{"compound": "wurtzite gallium nitride", "system": "Ag at an interstitial site (Ag_i), charge +2, spin 1/2, about Cs symmetry, nucleus: Ga with 4 N at 1.90 to 2.01 Å and 1 Ag at 2.57 Å, 2.01 Å from the atom with the most spin, mean of 2 alike", "method": "DD-PBE0 on HSE06 geometries", "⁶⁹Ga quadrupole coupling constant [MHz]": -29.7, "Voronoi spin population of the atom [electrons]": -0.006}